Crystal & Symmetry & Method & Mean atomic volume [Å^3/atom] \\
\hline
Sn4Se3S & Pmn21 & hybrid DFT (HSE06) & 28.7 \\
orthorhombic ZrRhP & No. 62 & DFT (r2SCAN) & 15.3 \\